Nb14ZnSn (space group P4/mmm), Zr substituting for Nb (site 1 of 5), 1 in 28; r²SCAN; substitution energy E_sub 0.67 eV